Simulation summary

Q: What does r²SCAN give for the beta-Ga₂O₃ (1̄12) twin GB?
A: The shortest Ga-Ga distance is 2.68 angstrom, the closest Ga-O distance is 1.77 angstrom and the shortest O-O distance is 2.53 angstrom.